Calculations on CSi$_7$ (Pm) (-4.5% uniaxial deformation along [100], cell otherwise fixed) with r²SCAN yield an average nearest-neighbor distance ⟨d$_{NN}$⟩ of 2.103 angstrom, a shortest bond length from C to its first coordination sphere of 1.891 angstrom and a longest C bond length in the first coordination shell of 2.069 angstrom. Calculations on AlAsO4 (I-4) with GGA-PBEsol yield a calculated band gap of 4.4 eV. With GGA-PBEsol, we obtain for rock-salt MgS (Fm-3m) an orientationally averaged effective hole mass (harmonic average) of 0.485 m_0. With HSE06@PBE, we obtain for C$_2$SiSn (P-4m2) ((100) in-plane biaxial strain of -1%) a calculated smallest direct gap of 2.817 eV.